Computed values

* RbScTe₂ (#166): DFT-LDA Debye temperature (elastic) 221.6 K